First-principles data

Q: What does r2SCAN ΔSCF on r2SCAN+rVV10 geometries give for a surface Si atom (bonded to 3 Si, and to Ti of the adsorbate; 0.1 Å below the adsorbate-free surface's top heavy atom; one of 2 alike) beside reacted TiBr4 (split into Br3Ti (on Si) and Br (on Si)) on clean Si(100)-p(2×2) surface with asymmetric dimers (at a coverage of 0.85/nm²) (remark: its lab check passed, but had no case like this; other products may be lower)?
A: The Si 2p3/2 BE (vs. E_vac of the adsorbate-free surface, one-point calibration to experiment) is 104.06 eV, the silicon 2p3/2 core-electron binding energy shift (ΔCEBE) from the same level in the substrate is -0.19 eV, the Si 2p3/2 BE shift from the substrate line (initial-state part only) is 0.00 eV and the screening component of the substrate-referenced silicon 2p3/2 binding-energy shift is -0.19 eV.